First-principles data

At the r²SCAN level, the F_O defect in melt-quenched amorphous InGaZnO4 (quench rate: 3 K/ps) (charge +1, as a fluoride ion, with F bonded to Zn at 2.01 Å, Zn at 2.11 Å, In at 2.38 Å) (remark: a learned potential made the glass) shows a wavenumber of the highest harmonic normal mode of the defect in a frozen host of 347 cm-1 and a net charge on that F (Bader partitioning) of -0.80 e.